Simulation summary

At the HSE06 hybrid DFT level, an O vacancy with added F near the interface of orthorhombic Hf0.5Zr0.5O2(100) on amorphous SiO2 (0.3 Å into the orthorhombic Hf0.5Zr0.5O2 from interface 2) (remark: one site in one model; the defect moves or rebonds away from this site; includes a wider rearrangement of the stack; not checked against measurements) shows a binding energy (positive if bound) relative to interstitial F 5.9 Å into the amorphous SiO2 (Fermi level at the VBM of orthorhombic Hf0.5Zr0.5O2) of 2.27 eV, a binding energy (positive if bound) relative to interstitial F 5.9 Å into the amorphous SiO2 (Fermi level at mid-gap of orthorhombic Hf0.5Zr0.5O2) of 2.27 eV and a binding energy (positive if bound) relative to interstitial F 5.9 Å into the amorphous SiO2 (Fermi level at the CBM of orthorhombic Hf0.5Zr0.5O2) of -1.79 eV. At the r²SCAN+rVV10 level, La,W-codoped polar orthorhombic ZrO₂ (Pca2₁) with 12.5% La and 6.25% W on the cation sites (stress-free, one quasi-random Zr26La4W2O64 cell) shows an ECN(O) of 3.1 and an average length of bonds to O of 2.129 Å. At the r2SCAN meta-GGA level, P on N's site next to a vacancy of Ga in wurtzite GaN in P63mc (charge -3) shows a mean Bader charge per atom for 2 N atoms lying 2.5 Å from the defect center of -1.59 e, a Bader charge of one N atom 2.6 Å from the defect center of -1.60 e, a mean Bader charge per atom for 3 Ga atoms lying 2.7 Å from the defect center of 1.33 e, a Bader charge of one Ga atom 3.0 Å from the defect center of 1.62 e, a mean Bader charge per atom for 4 Ga atoms lying 3.2 Å from the defect center of 1.61 e and a Bader charge of one Ga atom 3.5 Å from the defect center of 1.62 e. At the r2SCAN meta-GGA level, Mo interstitial in a-Al₃O₃N (charge 0, mean over cells' lowest sites) (remark: not checked against measurements; a learned potential made the glass) shows an insertion energy relative to bulk Mo of 4.25 eV and an E_sol (ref. free Mo atom) of -1.37 eV.